* rhombohedral Hf5Ti2C3N4 (R3m), Ge_C (next to 3 Hf and 3 Ti), 11.1% Ge substitution: r²SCAN (remark: doubtful: the average over energy may be far from the value at the Fermi level itself, and can even change the other way) D(E) averaged from about 0.4 eV below to about 0.4 eV above E_F 0.269 states/eV per atom
* monoclinic PdAl3 (P21/m), Cd_Al (3-fold site), 5.56% Cd substitution: rMS-RPBEl D(E) averaged from about 0.4 eV below to about 0.4 eV above E_F 0.265 states/eV per atom
* tetragonal Sr2Pd2Ag (100) surface (P4/mbm), slab thickness = 11.1 Å: TM D(E) averaged from about 0.2 eV below to about 0.2 eV above E_F 0.406 states/eV per atom
* RbDyO2 (R-3m), Ca substituting for Dy, 1 in 7: GGA-PBEsol D(E) averaged from about 0.4 eV below to about 0.4 eV above E_F 0.954 states/eV per atom, spin polarisation in the vicinity of the Fermi level -100 %, net spin magnetization integrated over the cell 31 Bohr magnetons, maximum site-projected spin moment 4.909 Bohr magnetons
* rhombohedral Al7P3As4 (R3m), As_Al^{0} (site 1 of 7), relative to the pure elements, supercell of 42 atoms: HSE (remark: doubtful: it includes the strain energy of another functional's geometry) E_form 2.93 eV
* Pt6AuCu5 (Immm): MACE-MPA-0 (machine-learned potential) V/N 14.4 Å^3/atom
* SrPS3 (P21/c), Sb substituting for S (site 1 of 3), 1 in 24: TASK net spin magnetization integrated over the cell 1.007 Bohr magnetons, maximum site-projected spin moment 0.345 Bohr magnetons
* GaAs (P42/mnm): HSE E_f -0.38 eV/atom; vs expt.: GaAs (F-43m): formation enthalpy = -17 kcal/mol (298 K)
* Ta (Im-3m): HSEsol D(E) averaged from about 0.4 eV below to about 0.4 eV above E_F 1.082 states/eV per atom
* hexagonal MgSc2N (11-20) surface (P63/mmc), slab thickness = 6.4 Å: GGA-PBEsol vacuum work function 3.12 eV
* La4Te3S (R-3m), (11-20) surface, 4.4 Å film: r²SCAN vacuum work function 2.73 eV
* NiBi2F8 (C2/m): HSE (remark: not the ground state) maximum site-projected spin moment 1.808 Bohr magnetons